Compound & Symmetry & Theory & Result \\
\hline
PaSc & No. 123 & r2SCAN+rVV10 & rigidity modulus 41 GPa; Young's modulus of elasticity 103 GPa \\
Zn2SnGeP4 & No. 82 & G0W0 from r2SCAN (with r2SCAN's spin-orbit coupling added) & calculated G0W0+SOC direct band gap 1.98 eV; lowest direct bandgap relative to the fundamental bandgap (one-shot GW with spin-orbit interaction) 0.07 eV \\